SrRh2Ga2 (Fddd) by r²SCAN → volume 20 A^3/atom
GaZnPt2Y (I-4m2, No. 119) by r²SCAN → volume 18 A^3/atom
SnRh2Sc6 (Immm, No. 71) by r²SCAN → volume 21 A^3/atom
C14H15N3O (P21, No. 4) by r2SCAN+rVV10 → volume 9 A^3/atom
Zn2Mg3 (Immm, No. 71) by r²SCAN → volume 19 A^3/atom
Mg2La3Ge4 (C2/m, No. 12) by r²SCAN → volume 25 A^3/atom
InTaRu2 (P4/mmm, No. 123) by r²SCAN → volume 16 A^3/atom
Sn2AgYSe4 (P2/m, No. 10) by r2SCAN+rVV10 → volume 25 A^3/atom
AgRuLa2 (Amm2, No. 38) by r²SCAN → volume 26 A^3/atom
Pt5YGe2 (Immm, No. 71) by r²SCAN → volume 17 A^3/atom
K3NaPt2O6 (C2/m) by r²SCAN → volume 13 A^3/atom
NpK2O2Cl4 (C2/m, No. 12) by r2SCAN+U → volume 25 A^3/atom
C10H11FINO2 (P-1, No. 2) by r2SCAN+rVV10 → volume 10 A^3/atom
CrAgTl2I6 (R3, No. 146) by r2SCAN+U+rVV10 → volume 36 A^3/atom
Ta2AmRb2O7 (I4/mmm, No. 139) by r²SCAN → volume 15 A^3/atom
YBaGe4N7 (P63mc, No. 186) by r²SCAN → volume 14 A^3/atom